DFT results

Q: What does DFT (r2SCAN) give for a dilute Ba solute in hR24-WB3 (R-3m)?
A: The ΔH_sol(Ba) is 9.59 eV, the ΔH_sol(Ba) at saturation is 12.22 eV, the change in supercell volume due to one Ba atom is 18.4 Å3 and the Ba–vacancy binding energy is 2.25 eV.